ZrSiO4 (space group I41/amd), B on O's site
functional: DFT (r2SCAN)
net atomic charge of B from Bader analysis, defect charge state +5: 2.43 e
net atomic charge of B from Bader analysis, defect charge state +3: 1.69 e
net atomic charge of B from Bader analysis, defect charge state +2: 0.47 e
net atomic charge of B from Bader analysis, defect charge state +1: -0.07 e
net atomic charge of B from Bader analysis, defect charge state 0: -0.79 e
net atomic charge of B from Bader analysis, defect charge state -1: -1.44 e